DFT results

* monoclinic P4Ru (010), slab thickness = 7.0 Å: r2SCAN VBM depth below vacuum 5.26 eV
* triclinic CuWO4 [P-1], Ir substituting for Cu, 1 in 4: SCAN+rVV10 (remark: not the ground state) D(E) averaged from about 0.4 eV below to about 0.4 eV above E_F 0.206 states/eV per atom, DOS spin polarization near E_F -87.33 %, net spin magnetic moment per cell 2 μ_B, largest single-site spin moment (m_max) 0.578 μ_B
* Ta-Mo compound Ta5Mo2 [C2/m, no. 12]: PET-OMat-S (machine-learned potential) K_0 204 GPa
* copper bismuth sulfide Cu3BiS4 [P-43m, no. 215]: SCAN D(E) averaged from about 0.4 eV below to about 0.4 eV above E_F 0.589 states/eV per atom
* Ta-Nb-W-Co compound Ta2NbWCo8 [P3m1, no. 156], neutral tantalum vacancy (V_{Ta}) (next to 12 Co, 3 Ta and 1 W), 36-atom supercell, elemental reference states: MACE-MPA-0 (machine-learned potential) E_f 3.22 eV
* CdCu2GeS2Se2 [C2, no. 5], zinc dopant on a cadmium site (Zn_{Cd}), site fraction 1/4: HSE06 calculated largest gap near E_F 1.282 eV, calculated HOMO-LUMO energy gap ΔE_HL 1.282 eV
* Zr-Pt-Au-Al compound Zr3Pt2AuAl3 [P-62m, no. 189], (10-10) facet, slab thickness = 17.7 Å: HSE12s D(E) averaged from about 0.2 eV below to about 0.2 eV above E_F 0.390 states/eV per atom
* Rh-Pt-Zn compound RhPt2Zn4 [I4/mmm, no. 139]: HSE06 (remark: doubtful: it relaxed to a cell whose proportions differ from the given one's by over 8%) D(E) averaged from about 0.4 eV below to about 0.4 eV above E_F 0.295 states/eV per atom